Simulation summary

[GGA-PBEsol] Σ3 (111)[1-10] symmetric tilt CSL boundary in CsCl-type IrAl with Al substituted by S, 1 solute atom per 0.62 nm² (remark: not checked against measurements): E_seg at the most stable segregation site, relative to a substitutional site in bulk IrAl (negative if bound) = -1.71 eV